crystal  space group  case  method  remark  result
MgAg$_3$  -  film, in (100) orientation,, roughly 8 angstroms thick  DFT-LDA  -  workfunction 4.4 eV
Ti$_4$NbC$_2$N$_3$  R3m  -  SevenNet-0 (machine-learned potential)  -  single-crystal elastic constant C44 175.9 GPa; Voigt-Reuss-Hill Poisson ratio ν$_{VRH}$ 0.291
ordered Sn$_{0.375}$Si$_{0.125}$Ge$_{0.5}$  P$\bar{4}$3m  Sb$_{\mathrm{Sn}}$ center, 1 in every 12 substituted  TPSS  doubtful: it includes the strain energy of another functional's geometry  substitution energy E$_{sub}$ 0.6 eV
Bi3SbS3Te3  Pm  -  PBE+D3(BJ)  -  electron band mass 0.37 m₀
Mg$_6$SnAs  Amm2  Ag$_{\mathrm{Mg}}$ center (next to 10 Mg and 2 Sn), Ag doping level: 16.7%  DFT (PBEsol)  -  lattice parameter a 4.990 angstrom; unit cell dimension b 6.000 angstrom; cell parameter along the c axis 11.01 angstrom; mean dopant–neighbour distance over the 12 closest atoms 3.069 angstrom; relative change in volume per atom -6.402 %
TiSnS$_2$Se$_2$  P2/m  -  MS2  -  density of states within about 0.2 eV of the Fermi energy 0.188 states/eV per atom
MgZnCd$_2$F$_8$  Immm  -  DFT (PBEsol)  -  ΔH$_f$ -2.5 eV/atom
IrNi$_2$CuPtAl$_5$  Cm  -  MACE-MPA-0 (machine-learned potential)  -  ΔH$_f$ -0.6 eV/atom
ZrTi$_2$H$_3$  Pm  substitutional vanadium impurity at the Ti site (site 2 of 2), 1 in every 8 substituted  SevenNet-l3i5 (machine-learned potential)  -  substitution energy E$_{sub}$ 0.9 eV
YOCl  P4/nmm  (101) surface, 9.9 Å film  DFT-LDA  -  calculated min. direct gap 4.298 eV
CdI2  R-3m  sheet, 2 layers  r2SCAN+rVV10  -  IP 6.6 eV
TaP  P$\bar{6}$m2  (11$\bar{2}$0) surface plane, 11.6 Å thick film  DFT (PBE)  -  mean nearest-neighbour distance 2.511 angstrom; film thickness t from the outermost nuclear positions 10.13 angstrom; minimum atomic pair distance r$_{min}$ 2.470 angstrom
NaLaHfZrO$_6$  Cm  -  mBJ  -  calculated bandgap energy 4.5 eV
ordered Hf$_{0.5}$Zr$_{0.5}$O$_2$  P2$_1$  -  DFT (PBE)  -  volume 12 Å^3/atom
Sc2O3  R3m  (11-20) surface, 10.2 Å film  DFT (PBEsol)  -  IP 5.3 eV
Zn5SSe4  I-4m2  -  PET-MAD-S 1.6 (machine-learned potential)  -  volume 22 Å^3/atom